When Ba₂HgGe₂ (space group Cmmm) is calculated with r²SCAN, the solar absorptance of a flat surface is 57 %, the localised surface plasmon Q factor (−ε1/ε2) for 555 nm light is 0.00, the spectral reflectance at 555 nm is 42 %, the daylight transmittance at a film thickness of 10 nm is 34 %, the polarization contrast in reflectance at 555 nm is 18 points and the middle principal plasma frequency normalised by the highest is 0.75.

When SrBi3 (space group Pm-3m) is calculated with r²SCAN, the solar absorptance of a flat surface is 23 %, the localised surface plasmon Q factor (−ε1/ε2) for 532 nm light is 1.08, the spectral reflectance at 532 nm is 73 %, the daylight transmittance at a film thickness of 10 nm is 24 % and the polarization contrast in reflectance at 532 nm is 0 points.